DFT results

tetragonal Nb14MoZn [P4/mmm, #123] was studied in DFT (r2SCAN), where its ΔHf equals -0.01 eV atom⁻¹.
Hf3CuZn3 [Imm2] was studied in DFT (r2SCAN), where its ΔHf equals -0.20 eV atom⁻¹.
cubic Ca12Pd6Sn [Im-3, #204] was studied in DFT (r2SCAN), where its ΔHf equals -0.54 eV atom⁻¹.
Within DFT (r2SCAN), rhombohedral EuHf(SO4)3 [R3c, #161] is found to have a ΔHf of -2.15 eV atom⁻¹.
Ca4Zn3F14 [P-62m] was studied in DFT (r2SCAN), where its ΔHf equals -3.49 eV atom⁻¹.
Within r²SCAN+U+rVV10, monoclinic CdMn2I6 [C2/m, #12] is found to have a ΔHf of -0.72 eV atom⁻¹.
triclinic KCaCu2Cl6 [P-1, #2] was studied in r²SCAN+rVV10, where its ΔHf equals -1.61 eV atom⁻¹.
trigonal Ag4GaAl2 [P3m1, #156] was studied in DFT (r2SCAN), where its ΔHf equals -0.01 eV atom⁻¹.
monoclinic NaUI4 [C2/m, #12] was studied in r²SCAN+rVV10, where its ΔHf equals -1.28 eV atom⁻¹.
Ti3V2Mn3 [Immm] was studied in DFT (r2SCAN), where its ΔHf equals -0.10 eV atom⁻¹.
monoclinic Sc8PdZn2 [C2/m, #12] was studied in DFT (r2SCAN), where its ΔHf equals -0.28 eV atom⁻¹.
triclinic Tl4PdP2S8 [P-1, #2] was studied in r²SCAN+rVV10, where its ΔHf equals -0.49 eV atom⁻¹.